Relaxed structures from a DFT study of MoOI2 adsorbed on Mo/Si-terminated tetragonal MoSi2(110)

They can include metastable forms and reference structures, such as a clean host or a free molecule. Learned potentials proposed many of the starting structures, and made any amorphous part.

A slab (I2Mo29OSi56), relaxed in rev-vdW-DF2 with the first 42 atoms held:
88
Lattice="12.0174 0 0 -6.0044 10.4182 0 0 0 22.5" pbc="T T F"
Si 10.746 0.245 6
Mo 8.155 0.744 6
Si 5.564 1.243 6
Si 3.021 1.733 6
Mo 0.43 2.232 6
Si 9.857 2.732 6
Si 7.314 3.222 6
Mo 4.723 3.721 6
Si 2.132 4.22 6
Si -0.411 4.71 6
Mo -3.002 5.209 6
Si 6.424 5.708 6
Si 3.881 6.198 6
Mo 1.29 6.697 6
Si -1.301 7.197 6
Si -3.844 7.686 6
Mo 5.583 8.186 6
Si 2.992 8.685 6
Si 0.449 9.175 6
Mo -2.142 9.674 6
Si -4.733 10.173 6
Mo 0 0 8.274
Si 9.426 0.499 8.274
Si 6.884 0.989 8.274
Mo 4.293 1.488 8.274
Si 1.702 1.988 8.274
Si -0.841 2.477 8.274
Mo 8.585 2.977 8.274
Si 5.994 3.476 8.274
Si 3.451 3.966 8.274
Mo 0.86 4.465 8.274
Si -1.731 4.964 8.274
Si 7.744 5.454 8.274
Mo 5.153 5.953 8.274
Si 2.562 6.452 8.274
Si 0.019 6.942 8.274
Mo -2.572 7.441 8.274
Si 6.854 7.941 8.274
Si 4.312 8.431 8.274
Mo 1.721 8.93 8.274
Si -0.871 9.429 8.274
Si -3.413 9.919 8.274
Mo 8.153 0.757 10.525
Mo 0.432 2.241 10.54
Mo 4.723 3.72 10.509
Mo 1.29 6.685 10.521
Mo 5.583 8.182 10.514
Mo -2.142 9.687 10.499
Si 10.739 0.222 10.568
Si 5.566 1.246 10.564
Si 3.024 1.738 10.552
Si 9.847 2.739 10.564
Si 7.311 3.224 10.586
Si 2.133 4.222 10.566
Si -0.419 4.715 10.631
Mo 9.02 5.197 10.563
Si 6.428 5.705 10.562
Si 3.874 6.2 10.562
Si -1.303 7.204 10.565
Si -3.846 7.692 10.565
Si 2.989 8.679 10.557
Si 0.445 9.178 10.552
Si -4.723 10.164 10.56
Mo 4.279 1.502 12.711
Si -0.893 2.322 12.714
Mo 5.147 5.944 12.702
Mo -2.573 7.489 12.719
Mo 1.707 8.929 12.697
Mo 6.013 10.377 12.742
Si 9.372 0.446 12.832
Si 6.885 0.975 12.821
Si 1.736 1.944 12.785
Mo 8.578 2.933 12.813
Si 5.95 3.468 12.815
Si 3.454 3.999 12.801
Mo 0.863 4.488 12.849
Si 7.706 5.488 12.846
Si 2.536 6.474 12.833
Si 0.028 7.004 12.794
Si 6.824 7.929 12.826
Si 4.32 8.399 12.816
Si -0.895 9.454 12.806
Si -3.4 9.918 12.808
Si -1.865 5.104 13.009
Mo -1.013 3.572 14.737
O 0.501 4.537 14.878
I -0.366 0.836 15.527
I 8.405 3.25 15.651

A slab (I2Mo29OSi56), relaxed in rev-vdW-DF2 with the first 42 atoms held:
88
Lattice="12.0174 0 0 -6.0044 10.4182 0 0 0 22.5" pbc="T T F"
Si 10.746 0.245 6
Mo 8.155 0.744 6
Si 5.564 1.243 6
Si 3.021 1.733 6
Mo 0.43 2.232 6
Si 9.857 2.732 6
Si 7.314 3.222 6
Mo 4.723 3.721 6
Si 2.132 4.22 6
Si -0.411 4.71 6
Mo -3.002 5.209 6
Si 6.424 5.708 6
Si 3.881 6.198 6
Mo 1.29 6.697 6
Si -1.301 7.197 6
Si -3.844 7.686 6
Mo 5.583 8.186 6
Si 2.992 8.685 6
Si 0.449 9.175 6
Mo -2.142 9.674 6
Si -4.733 10.173 6
Mo 0 0 8.274
Si 9.426 0.499 8.274
Si 6.884 0.989 8.274
Mo 4.293 1.488 8.274
Si 1.702 1.988 8.274
Si -0.841 2.477 8.274
Mo 8.585 2.977 8.274
Si 5.994 3.476 8.274
Si 3.451 3.966 8.274
Mo 0.86 4.465 8.274
Si -1.731 4.964 8.274
Si 7.744 5.454 8.274
Mo 5.153 5.953 8.274
Si 2.562 6.452 8.274
Si 0.019 6.942 8.274
Mo -2.572 7.441 8.274
Si 6.854 7.941 8.274
Si 4.312 8.431 8.274
Mo 1.721 8.93 8.274
Si -0.871 9.429 8.274
Si -3.413 9.919 8.274
Mo 8.15 0.742 10.512
Mo 0.437 2.241 10.539
Si 7.31 3.212 10.549
Mo 4.718 3.716 10.507
Si -0.378 4.68 10.528
Mo 1.302 6.69 10.523
Mo 5.587 8.172 10.507
Mo -2.14 9.678 10.507
Si 10.754 0.242 10.566
Si 5.571 1.238 10.566
Si 3.011 1.735 10.552
Si 9.877 2.711 10.639
Si 2.139 4.219 10.592
Mo 8.999 5.207 10.56
Si 6.423 5.694 10.563
Si 3.888 6.198 10.562
Si -1.292 7.235 10.563
Si -3.857 7.69 10.579
Si 3.006 8.681 10.552
Si 0.454 9.183 10.555
Si -4.735 10.169 10.557
Si -1.543 5.227 12.57
Mo 4.274 1.495 12.695
Mo 5.172 5.923 12.713
Mo 1.746 8.94 12.693
Mo 6.02 10.383 12.717
Si 9.409 0.474 12.788
Si 6.903 0.98 12.849
Si 1.682 1.968 12.813
Mo 8.588 2.931 12.786
Si 5.961 3.45 12.767
Si 3.471 3.965 12.815
Mo 0.852 4.524 12.828
Si 2.573 6.449 12.817
Mo -2.556 7.525 12.767
Si 6.833 7.939 12.832
Si 4.337 8.403 12.817
Si -0.872 9.481 12.803
Si -3.406 9.952 12.789
Si 0.114 7.06 12.854
Si 7.707 5.519 12.986
Si -0.904 2.253 13.226
O 8.306 4.446 14.23
Mo -1.715 4.103 14.555
I 0.879 4.107 15.634
I -2.046 6.89 15.552

A slab (I2Mo29OSi56), relaxed in rev-vdW-DF2 with the first 42 atoms held:
88
Lattice="12.0174 0 0 -6.0044 10.4182 0 0 0 22.5" pbc="T T F"
Si 10.746 0.245 6
Mo 8.155 0.744 6
Si 5.564 1.243 6
Si 3.021 1.733 6
Mo 0.43 2.232 6
Si 9.857 2.732 6
Si 7.314 3.222 6
Mo 4.723 3.721 6
Si 2.132 4.22 6
Si -0.411 4.71 6
Mo -3.002 5.209 6
Si 6.424 5.708 6
Si 3.881 6.198 6
Mo 1.29 6.697 6
Si -1.301 7.197 6
Si -3.844 7.686 6
Mo 5.583 8.186 6
Si 2.992 8.685 6
Si 0.449 9.175 6
Mo -2.142 9.674 6
Si -4.733 10.173 6
Mo 0 0 8.274
Si 9.426 0.499 8.274
Si 6.884 0.989 8.274
Mo 4.293 1.488 8.274
Si 1.702 1.988 8.274
Si -0.841 2.477 8.274
Mo 8.585 2.977 8.274
Si 5.994 3.476 8.274
Si 3.451 3.966 8.274
Mo 0.86 4.465 8.274
Si -1.731 4.964 8.274
Si 7.744 5.454 8.274
Mo 5.153 5.953 8.274
Si 2.562 6.452 8.274
Si 0.019 6.942 8.274
Mo -2.572 7.441 8.274
Si 6.854 7.941 8.274
Si 4.312 8.431 8.274
Mo 1.721 8.93 8.274
Si -0.871 9.429 8.274
Si -3.413 9.919 8.274
Mo 8.157 0.753 10.539
Mo 4.722 3.716 10.508
Mo 9.01 5.2 10.518
Mo 1.291 6.705 10.511
Mo 5.591 8.194 10.522
Mo -2.142 9.68 10.507
Si 10.759 0.249 10.564
Si 5.562 1.248 10.552
Si 3.018 1.735 10.569
Mo 0.423 2.222 10.566
Si 9.865 2.733 10.633
Si 7.313 3.224 10.564
Si 2.138 4.226 10.565
Si -0.409 4.713 10.561
Si 6.432 5.706 10.562
Si 3.882 6.191 10.562
Si -1.298 7.198 10.557
Si -3.844 7.686 10.558
Si 2.993 8.662 10.567
Si 0.435 9.17 10.558
Si -4.729 10.173 10.585
Si 9.42 0.337 12.713
Mo 4.309 1.488 12.713
Mo 0.873 4.499 12.711
Mo 5.169 5.943 12.704
Mo -2.574 7.446 12.704
Mo 1.711 8.894 12.733
Si 6.834 0.949 12.784
Si 1.749 2.014 12.847
Si 5.996 3.494 12.797
Si 3.495 3.977 12.832
Si -1.724 5.033 12.79
Si 7.771 5.462 12.823
Si 2.549 6.441 12.822
Si 0.038 6.929 12.819
Si 6.854 7.924 12.818
Si 4.351 8.36 12.832
Si -0.891 9.413 12.811
Si -3.375 9.907 12.809
Mo 6.006 10.374 12.812
Mo 8.587 2.999 12.851
Si -0.669 2.547 13.01
Mo 9.974 1.452 14.743
O 8.945 2.926 14.88
I 2.386 9.552 15.526
I 0.258 0.191 15.652

A slab (I2Mo29OSi56), relaxed in rev-vdW-DF2 with the first 42 atoms held:
88
Lattice="12.0174 0 0 -6.0044 10.4182 0 0 0 22.5" pbc="T T F"
Si 10.746 0.245 6
Mo 8.155 0.744 6
Si 5.564 1.243 6
Si 3.021 1.733 6
Mo 0.43 2.232 6
Si 9.857 2.732 6
Si 7.314 3.222 6
Mo 4.723 3.721 6
Si 2.132 4.22 6
Si -0.411 4.71 6
Mo -3.002 5.209 6
Si 6.424 5.708 6
Si 3.881 6.198 6
Mo 1.29 6.697 6
Si -1.301 7.197 6
Si -3.844 7.686 6
Mo 5.583 8.186 6
Si 2.992 8.685 6
Si 0.449 9.175 6
Mo -2.142 9.674 6
Si -4.733 10.173 6
Mo 0 0 8.274
Si 9.426 0.499 8.274
Si 6.884 0.989 8.274
Mo 4.293 1.488 8.274
Si 1.702 1.988 8.274
Si -0.841 2.477 8.274
Mo 8.585 2.977 8.274
Si 5.994 3.476 8.274
Si 3.451 3.966 8.274
Mo 0.86 4.465 8.274
Si -1.731 4.964 8.274
Si 7.744 5.454 8.274
Mo 5.153 5.953 8.274
Si 2.562 6.452 8.274
Si 0.019 6.942 8.274
Mo -2.572 7.441 8.274
Si 6.854 7.941 8.274
Si 4.312 8.431 8.274
Mo 1.721 8.93 8.274
Si -0.871 9.429 8.274
Si -3.413 9.919 8.274
Mo 8.156 0.742 10.511
Mo 0.432 2.239 10.519
Mo 4.728 3.73 10.515
Mo 9.013 5.207 10.51
Si 3.896 6.197 10.546
Mo 5.585 8.177 10.514
Mo -2.144 9.673 10.519
Si 10.741 0.244 10.558
Si 5.563 1.245 10.558
Si 3.016 1.732 10.568
Si 9.862 2.73 10.562
Si 7.309 3.22 10.562
Si 2.131 4.214 10.57
Si -0.413 4.707 10.592
Si 6.445 5.705 10.565
Mo 1.28 6.696 10.575
Si -1.304 7.193 10.579
Si -3.85 7.686 10.567
Si 2.996 8.693 10.576
Si 0.448 9.18 10.596
Si -4.731 10.171 10.558
Mo 0.002 0 12.697
Mo 4.289 1.501 12.71
Mo 8.575 2.959 12.703
Mo 5.141 5.958 12.733
Mo -2.584 7.43 12.721
Si 9.412 0.531 12.812
Si 6.9 1.003 12.786
Si 1.667 1.98 12.821
Si -0.822 2.443 12.822
Si 5.987 3.479 12.833
Si 3.506 3.944 12.793
Si -1.808 4.94 12.803
Si 7.748 5.444 12.843
Si 2.629 6.456 12.752
Si 6.834 7.958 12.834
Si 4.351 8.457 12.808
Mo 1.723 8.954 12.808
Si -0.927 9.47 12.838
Si -3.413 9.903 12.825
Mo 0.837 4.442 12.854
Si -0.066 7.056 12.942
Mo 1.408 6.379 14.822
O 0.621 4.764 14.903
I 4.179 6.164 15.552
I 1.305 9.027 15.644

A slab (I2Mo29OSi56), relaxed in rev-vdW-DF2 with the first 42 atoms held:
88
Lattice="12.0174 0 0 -6.0044 10.4182 0 0 0 22.5" pbc="T T F"
Si 10.746 0.245 6
Mo 8.155 0.744 6
Si 5.564 1.243 6
Si 3.021 1.733 6
Mo 0.43 2.232 6
Si 9.857 2.732 6
Si 7.314 3.222 6
Mo 4.723 3.721 6
Si 2.132 4.22 6
Si -0.411 4.71 6
Mo -3.002 5.209 6
Si 6.424 5.708 6
Si 3.881 6.198 6
Mo 1.29 6.697 6
Si -1.301 7.197 6
Si -3.844 7.686 6
Mo 5.583 8.186 6
Si 2.992 8.685 6
Si 0.449 9.175 6
Mo -2.142 9.674 6
Si -4.733 10.173 6
Mo 0 0 8.274
Si 9.426 0.499 8.274
Si 6.884 0.989 8.274
Mo 4.293 1.488 8.274
Si 1.702 1.988 8.274
Si -0.841 2.477 8.274
Mo 8.585 2.977 8.274
Si 5.994 3.476 8.274
Si 3.451 3.966 8.274
Mo 0.86 4.465 8.274
Si -1.731 4.964 8.274
Si 7.744 5.454 8.274
Mo 5.153 5.953 8.274
Si 2.562 6.452 8.274
Si 0.019 6.942 8.274
Mo -2.572 7.441 8.274
Si 6.854 7.941 8.274
Si 4.312 8.431 8.274
Mo 1.721 8.93 8.274
Si -0.871 9.429 8.274
Si -3.413 9.919 8.274
Mo 8.153 0.732 10.524
Mo 0.435 2.245 10.526
Mo 4.724 3.72 10.511
Mo 9.014 5.209 10.511
Si 3.904 6.195 10.529
Mo 5.582 8.187 10.511
Mo -2.145 9.674 10.511
Si 10.744 0.248 10.567
Si 5.564 1.24 10.559
Si 3.019 1.734 10.569
Si 9.857 2.732 10.561
Si 7.311 3.218 10.567
Si 2.133 4.215 10.59
Si -0.414 4.709 10.596
Si 6.44 5.705 10.564
Mo 1.286 6.698 10.559
Si -1.312 7.198 10.556
Si -3.854 7.691 10.564
Si 2.995 8.69 10.59
Si 0.447 9.175 10.594
Si -4.733 10.177 10.563
Mo 0.006 0.02 12.711
Mo 4.3 1.485 12.71
Mo 8.586 2.958 12.708
Mo 5.161 5.952 12.695
Si 2.647 6.441 12.719
Mo -2.593 7.446 12.707
Si 9.4 0.514 12.842
Si 6.908 1.01 12.797
Si 1.681 1.981 12.838
Si -0.824 2.446 12.8
Si 5.966 3.48 12.83
Si 3.502 3.936 12.831
Mo 0.847 4.487 12.836
Si -1.807 4.974 12.834
Si 7.773 5.441 12.833
Si -0.035 6.951 12.806
Si 6.817 7.954 12.834
Si 4.374 8.447 12.835
Mo 1.697 8.913 12.834
Si -0.942 9.44 12.828
Si -3.398 9.918 12.823
Mo 1.808 6.601 14.957
O 3.382 6.297 15.513
I 0.383 4.417 15.668
I 1.282 9.154 15.665
